First-principles data

DFT-PBEsol predicts that the ZrNb₂CN₂ (101̄0) surface [P3̄m1, No. 164] (10.9 Å film) has an electronic density of states near the Fermi level (within about 0.2 eV) of 0.393 states/eV per atom.

HSE12s predicts that the Mg₃Rh₂Zn₄ (100) surface [C2/m, No. 12] (12.5 Å film) has an electronic density of states near the Fermi level (within about 0.2 eV) of 0.268 states/eV per atom.

DFT (r2SCAN) gives W5Mo [C2/m] an electronic density of states near the Fermi level (within about 0.2 eV) of 0.435 states/eV per atom.

DFT-PBEsol gives the paramontroseite VO₂ (100) surface [Pnma, No. 62] (9.3 Å film) an electronic density of states near the Fermi level (within about 0.2 eV) of 0.422 states/eV per atom, a spin polarisation near the Fermi level of 95.67 % and a highest spin moment of any atom of 0.977 Bohr magnetons.

HISS gives the Y₆AlTe₂ (101̄0) surface [P6̄2m, No. 189] (21.3 Å film) an electronic density of states near the Fermi level (within about 0.2 eV) of 0.734 states/eV per atom.

HSE12s+SOC gives a (100) film of La2Ru2Ga2C (about 13 Å thick (on the ordered crystal's own axes), with Si for the outermost Ga) an electronic density of states near the Fermi level (within about 0.2 eV) of 0.570 states/eV per atom.

hybrid DFT (HSE06) predicts that the Pd₅Cu₂Sb (100) surface [I4/mmm, No. 139] (8.1 Å film) has an electronic density of states near the Fermi level (within about 0.2 eV) of 0.313 states/eV per atom.

DFT (r2SCAN) predicts that the ordered Ba₂As₀.₅P₀.₅ (101) surface [P4/mmm, No. 123] (17.6 Å film) has an electronic density of states near the Fermi level (within about 0.2 eV) of 0.593 states/eV per atom.

hybrid DFT (HSE06) gives the Ti₂PdN (112̄0) surface [R3̄m, No. 166] (7.3 Å film) an electronic density of states near the Fermi level (within about 0.2 eV) of 0.467 states/eV per atom.

HSEsol gives VPt₈ [I4/mmm, No. 139] an electronic density of states near the Fermi level (within about 0.2 eV) of 0.771 states/eV per atom.

SOGGA predicts that the TaCo (010) surface [Cmcm, No. 63] (12.4 Å film) has an electronic density of states near the Fermi level (within about 0.2 eV) of 1.157 states/eV per atom.

r2SCAN+SOC gives the Ti₅WZn₂ (100) surface [I4/mmm, No. 139] (6.8 Å film) an electronic density of states near the Fermi level (within about 0.2 eV) of 1.435 states/eV per atom.